| crystal | space group | system | method | remark | result | measured |
|---|---|---|---|---|---|---|
| MoAl<sub>5</sub>(10-10) surface | P6<sub>3</sub>22, No. 182 | 12.8 Å film | r2SCAN meta-GGA | doubtful: it includes the strain energy of another functional's geometry | surface energy 2.07 J/m2 | - |
| TaC | - | (11-20) film, about 11 Å thick, with P for the outermost C | r2SCAN+SOC | - | theoretical band gap 0.00 eV | - |
| Zn2PBr | R3m | sheet, 2 layers | DFT-LDA | doubtful | work function 4.33 eV | - |
| TaReS<sub>4</sub> | Pm, No. 6 | isolated sheet, 2 layers | r2SCAN+rVV10 | doubtful | electron affinity 4.57 eV | - |
| Ca2HfSnO6 | P21/c | - | HSE06@PBE | - | theoretical band gap 6.42 eV | - |
| TiW6 | Fmmm | - | PW91 | - | theoretical band gap 0.00 eV | - |
| Sr<sub>2</sub>CdSi<sub>2</sub>O<sub>7</sub> | P-42<sub>1</sub>m, No. 113 | - | r2SCAN meta-GGA | - | electron effective mass 0.46 m_e | - |
| CoNiCu | - | (100)-oriented slab, about 12 Å thick ({0001} on the underlying hexagonal axes), with Ru for the outermost Co | r2SCAN meta-GGA | - | density of states within about 0.2 eV of the Fermi level 0.737 states/eV per atom; spin polarisation near the Fermi level -46.55 %; largest spin moment on one atom 1.942 μB | - |
| elemental gallium-I(100) surface | - | 4.5 Å film | DFT (PBEsol) | - | surface energy 0.70 J/m2 | Ga (Cmce): mean surface energy 0.77 J/m² (293 K) |
| ScInGaN<sub>3</sub>(11-20) surface | P3m1, No. 156 | 9.5 Å film | DFT (PBEsol) | - | electron affinity 4.40 eV | - |
| YSc3InN5 | R3m | O substituting for N (site 4 of 5), 1 in 15 | MACE-MPA-0 (machine-learned potential) | - | substitution energy -3.04 eV | - |
| 2H-copper(I) gallium oxide | P6<sub>3</sub>/mmc, No. 194 | neutral copper on the gallium site, 32-atom cell, from the pure elements | DFT (PBEsol) | - | formation energy 3.43 eV | - |
| alpha-V2O5 | Pmmn | neutral V vacancy, 28-atom cell | PBE+D3(BJ) | - | net spin moment of the cell 3.003 μB | - |
| AlBN2 | P3m1 | (11-20) surface, 7.1 Å film | TPSS | - | electron affinity 2.25 eV | - |
| YAlN2 | P3m1 | - | DFT (PBEsol) | - | lattice constant a 3.185 Å; lattice constant c 15.42 Å | - |
| Al<sub>5</sub>PAs<sub>3</sub>Sb(010) surface | Cm, No. 8 | 4.1 Å film | PET-OMAD-S (machine-learned potential) | - | surface energy 0.66 J/m2 | - |